Simulation summary

PBE gives a (11-20)-oriented surface of hexagonal Sc$_2$SeTe$_2$ in No. 187 (6.5 Å film) an average distance from each atom to its closest neighbor of 2.713 angstrom, a film thickness t from the outermost nuclear positions of 4.600 angstrom and a shortest interatomic contact of 2.462 angstrom. PBEsol gives a (001)-oriented slab of CoP (about 11 Å thick, with As for the outermost P) an average distance from each atom to its closest neighbor of 2.193 angstrom, a thickness excluding van der Waals radii of 10.51 angstrom and a shortest interatomic distance between a substituted site and the remainder of the film of 2.351 angstrom. r2SCAN gives a (0001)-oriented surface of hcp Ag (4.7 Å film) an average distance from each atom to its closest neighbor of 2.904 angstrom, a film thickness t from the outermost nuclear positions of 2.395 angstrom and a shortest interatomic contact of 2.904 angstrom. PBEsol predicts that a (100)-oriented surface of orthorhombic ZnCd$_2$S$_2$Se in No. 44 (8.1 Å film) has an average distance from each atom to its closest neighbor of 2.373 angstrom, a film thickness t from the outermost nuclear positions of 6.537 angstrom and a shortest interatomic contact of 2.248 angstrom. PBE predicts that a (110)-oriented surface of roquesite (InCuS$_2$) (5.9 Å film) has an average distance from each atom to its closest neighbor of 2.303 angstrom, a film thickness t from the outermost nuclear positions of 4.286 angstrom and a shortest interatomic contact of 2.224 angstrom. rev-vdW-DF2 predicts that a sheet of WMo3O12 in Amm2 (1 layer) has an average distance from each atom to its closest neighbor of 1.804 angstrom, a thickness excluding van der Waals radii of 6.396 angstrom, a length of lattice vector a of 3.767 angstrom and a lattice constant b of 7.476 angstrom. PBE gives a (001) film of W2MoSi6 (about 10 Å thick ({100} on the underlying tetragonal axes), with Hf for the outermost W) an average distance from each atom to its closest neighbor of 2.565 angstrom, a thickness excluding van der Waals radii of 8.438 angstrom and a shortest interatomic distance between a substituted site and the remainder of the film of 2.739 angstrom. PBE gives a (100)-oriented surface of monoclinic NiCoSi$_4$ in No. 12 (12.4 Å film) an average distance from each atom to its closest neighbor of 2.302 angstrom, a film thickness t from the outermost nuclear positions of 10.73 angstrom and a shortest interatomic contact of 2.265 angstrom. PBEsol gives the (110) surface of Heusler TaRu2Al in Fm-3m (6.5 Å film) an average distance from each atom to its closest neighbor of 2.586 angstrom, a film thickness t from the outermost nuclear positions of 4.606 angstrom and a shortest interatomic contact of 2.557 angstrom. PBE+D3(BJ) gives a 2D slab of orthorhombic Sn$_3$CuO$_4$ in No. 25 (1 layer) an average distance from each atom to its closest neighbor of 2.073 angstrom, a thickness excluding van der Waals radii of 2.450 angstrom, a length of lattice vector a of 3.951 angstrom and a lattice constant b of 7.355 angstrom. r2SCAN predicts that a (110)-oriented surface of cubic GaFe in No. 221 (6.1 Å film) has an average distance from each atom to its closest neighbor of 2.538 angstrom, a film thickness t from the outermost nuclear positions of 4.850 angstrom and a shortest interatomic contact of 2.512 angstrom. rev-vdW-DF2 predicts that a sheet of 1T-CrTe2 in P-3m1 (1 layer) has an average distance from each atom to its closest neighbor of 2.689 angstrom, a thickness excluding van der Waals radii of 3.325 angstrom and a length of lattice vector a of 3.662 angstrom. r2SCAN gives a (001)-oriented surface of rocksalt PbSe (9.2 Å film) an average distance from each atom to its closest neighbor of 2.986 angstrom, a film thickness t from the outermost nuclear positions of 6.030 angstrom and a shortest interatomic contact of 2.957 angstrom. PBEsol predicts that a (001)-oriented surface of orthorhombic Mo$_2$Ti in No. 69 (19.7 Å film) has an average distance from each atom to its closest neighbor of 2.642 angstrom, a film thickness t from the outermost nuclear positions of 17.37 angstrom and a shortest interatomic contact of 2.614 angstrom. PBE predicts that a (010)-oriented surface of orthorhombic ordered Zr$_{0.5}$Ti$_{0.5}$Ge in No. 38 (7.7 Å film) has an average distance from each atom to its closest neighbor of 2.698 angstrom, a film thickness t from the outermost nuclear positions of 6.134 angstrom and a shortest interatomic contact of 2.645 angstrom. PBE+D3(BJ) predicts that a 2D slab of monoclinic SnZrTe$_4$ in No. 10 (1 layer) has an average distance from each atom to its closest neighbor of 2.904 angstrom, a thickness excluding van der Waals radii of 3.610 angstrom, a length of lattice vector a of 3.898 angstrom and a lattice constant b of 7.169 angstrom. PBE predicts that a (111)-oriented surface of cubic SnTl$_2$Cl$_6$ in No. 225 (5.9 Å film) has an average distance from each atom to its closest neighbor of 2.645 angstrom, a film thickness t from the outermost nuclear positions of 2.834 angstrom and a shortest interatomic contact of 2.476 angstrom. PBEsol predicts that a (11-20)-oriented surface of 2H-NbLiS$_2$ (5.0 Å film) has an average distance from each atom to its closest neighbor of 2.409 angstrom, a film thickness t from the outermost nuclear positions of 3.647 angstrom and a shortest interatomic contact of 2.335 angstrom. PBEsol predicts that a (110)-oriented surface of tetragonal Zn$_3$CuNi$_2$ in No. 123 (5.7 Å film) has an average distance from each atom to its closest neighbor of 2.446 angstrom, a film thickness t from the outermost nuclear positions of 3.931 angstrom and a shortest interatomic contact of 2.381 angstrom. rev-vdW-DF2 gives a 2D slab of orthorhombic TaCrSe$_4$ in No. 31 (2 layers) an average distance from each atom to its closest neighbor of 2.519 angstrom, a thickness excluding van der Waals radii of 9.495 angstrom and a mean interlayer distance of 6.246 angstrom. PBEsol gives a (101)-oriented surface of beta-Hg (12.5 Å film) an average distance from each atom to its closest neighbor of 3.155 angstrom, a film thickness t from the outermost nuclear positions of 10.26 angstrom and a shortest interatomic contact of 3.155 angstrom. PBEsol predicts that a (10-10)-oriented surface of hexagonal SiC in No. 194 (7.4 Å film) has an average distance from each atom to its closest neighbor of 1.986 angstrom, a film thickness t from the outermost nuclear positions of 6.375 angstrom and a shortest interatomic contact of 1.960 angstrom. r2SCAN gives the (11-20) surface of InGa2AlSb4 in R3m (6.6 Å film) an average distance from each atom to its closest neighbor of 2.675 angstrom, a film thickness t from the outermost nuclear positions of 5.224 angstrom and a shortest interatomic contact of 2.633 angstrom. PBE+D3(BJ) predicts that a 2D slab of monoclinic ordered Sb$_2$Se$_{1.5}$Te$_{1.5}$ in No. 6 (2 layers) has an average distance from each atom to its closest neighbor of 2.764 angstrom, a thickness excluding van der Waals radii of 24.26 angstrom and a mean interlayer distance of 12.40 angstrom.